Computed values

When PuInCsSe<sub>3</sub> [P2<sub>1</sub>/m] is calculated with r2SCAN+rVV10, the minimum indium–selenium bond distance d<sub>min</sub> is 2.66 Å, the minimum plutonium–selenium bond distance d<sub>min</sub> is 2.86 Å and the minimum cesium–selenium bond distance d<sub>min</sub> is 3.59 Å.

When TaLi<sub>2</sub>NaSe<sub>4</sub> [P-42m] is calculated with r2SCAN+rVV10, the minimum tantalum–selenium bond distance d<sub>min</sub> is 2.40 Å, the minimum lithium–selenium bond distance d<sub>min</sub> is 2.59 Å and the minimum sodium–selenium bond distance d<sub>min</sub> is 2.93 Å.

We ran r²SCAN on Ta2Nb3 [Fmmm] and found that its shortest Nb–Nb bond length is 2.86 Å and its shortest Ta–Ta bond length is 2.86 Å.

We ran r²SCAN on La3SmN4 [P2/c] and found that its minimum samarium–nitrogen bond distance d<sub>min</sub> is 2.54 Å and its minimum lanthanum–nitrogen bond distance d<sub>min</sub> is 2.58 Å.